Compound, Case, Method, Zero-point correction to the activation barrier [eV], Zero-point correction to the reaction energy (to the separated products) [eV]
"Si(100) (2×1) dimer surface, one OH and one H per dimer, OH on the same-side atom of successive dimers", "reaction O-H* + O-AlCl2* → (O)2AlCl* + HCl (later ligand exchange; following O-H* + AlCl3 → O-AlCl2* + HCl; the grafted Al is bonded to one O and one OH of the surface), lateral cell area of 1.18 nm²", r2SCAN+rVV10, -0.11, -0.14